formula	symmetry	system	functional	result
ordered Mg0.2Cd0.4Hg0.4Te	I-4m2	-1% strain applied along the [001] axis	HSE06	V/N 35 Å^3/atom
Co2InAg3Al4	Amm2	-	HSE06	calculated Eg 0.0 eV
CoPtNi4Si6	Pmm2	-	PBEsol	a-axis lattice constant 3.072 angstrom; unit-cell edge length b 3.227 angstrom; c 14.25 angstrom; mass density 7.725 g/cm³; average nearest-neighbor distance 2.309 angstrom
LuTiTaO6	P-31c	-	PBEsol	elastic modulus C13 112.6 GPa; elastic modulus C33 196.8 GPa; elastic modulus C44 91.52 GPa; Poisson's ratio (Voigt–Reuss–Hill average) 0.290; polycrystalline longitudinal sound velocity 6.091 km/s; transverse sound velocity vt of the polycrystalline aggregate 3.311 km/s